Simulation summary

* Ge, Ga_Ge-S_Ge, at the measured lattice, charge +1, atom: Ge with 3 Ge at 2.45 to 2.47 Å and 1 S at 2.49 Å, 2.5 Å from the defect: r2SCAN ΔSCF (remark: such values missed their lab check; one k-point can split like atoms by about 0.3 eV) initial-state part of the Ge 2p shift (relative to the perfect crystal) 0.84 eV